crystal  space group  case  method  isomer shift against a source in SmPd3 (Gd) [mm/s]  quadrupole coupling (Gd) [mm/s]  field gradient Vzz (Gd) [×10²¹ V/m²]  field gradient's asymmetry (Gd)
RbGdMgSe3  Cmcm  155Gd Mössbauer spectrum  r²SCAN+rVV10  0.51  3.86  8.77  0.44
Gd(NO3)(OH)2  P21  155Gd Mössbauer spectrum  r²SCAN+rVV10  0.57  3.85  8.76  0.98
GdMn2Ge2  I4/mmm, #139  Gd-155 Mossbauer data  r²SCAN  0.61  -1.08  -2.45  0.88
NaGdCr2O8  I-4m2  155Gd Mössbauer spectrum  r²SCAN  0.63  1.20  2.72  0.00
GdCu2Ge2  I4/mmm, #139  Gd-155 Mossbauer data  r²SCAN  0.65  1.23  2.80  0.00
Gd(OH)2Br  P2_1/m, #11  Gd-155 Mossbauer data  r²SCAN+rVV10  0.57  6.97  15.8  0.11
GdPtSbO6  P312, #149  Gd-155 Mossbauer data  r²SCAN  0.54  -3.93  -8.92  0.00
Gd2Re2C3  C2/m, #12  Gd-155 Mossbauer data  r²SCAN  0.47  -4.62  -10.5  0.22
CaBe2Ge2-type GdIr2Si2  -  Gd-155 Mossbauer data  r²SCAN  0.54  3.33  7.57  0.00
GdIr4B4  P42/n  155Gd Mössbauer spectrum  r²SCAN  0.62  5.72  13.0  0.00
GdAg2CrO4  P-3m1, #164  Gd-155 Mossbauer data  r²SCAN  0.40  1.93  4.39  0.00
Gd2Fe17C3  R-3m, #166  Gd-155 Mossbauer data  r²SCAN  0.39  6.70  15.2  0.00
GdGaO3 (gadolinium orthogallate)  R-3c, #167  Gd-155 Mossbauer data  r²SCAN  0.58  9.27  21.1  0.00
Ba3GdIrO6  R-3c, #167  Gd-155 Mossbauer data  r²SCAN  0.46  -16.13  -36.6  0.00
LiGdAu2  P6_3/mmc, #194  Gd-155 Mossbauer data  r²SCAN  0.31  -4.20  -9.54  0.03
NaGdTe4  P4/nbm, #125  Gd-155 Mossbauer data  r²SCAN+rVV10  0.61  1.31  2.98  0.01